DFT results

1. InGaSe2 [P-3m1], isolated sheet, 3 layers: rev-vdW-DF2 (remark: doubtful) ionization potential 5.74 eV
2. HfInC2 [P2/m]: PET-OMAD-S (machine-learned potential) Hill shear modulus 86.98 GPa, Hill-averaged Young's modulus 225.3 GPa, highest Γ-point phonon frequency of the simulation cell 616.0 1/cm